DFT results

Crystal, Symmetry, Functional, Result
KMnPu2Se4, Cmcm, r2SCAN+rVV10, net magnetization 0.75 μB/atom
Rb3Ca2NpS6, C2/m, r2SCAN+rVV10, E_VBM − E_VBM(opposite spin) 0.61 eV; opposite-spin CBM relative to the overall CBM 0.91 eV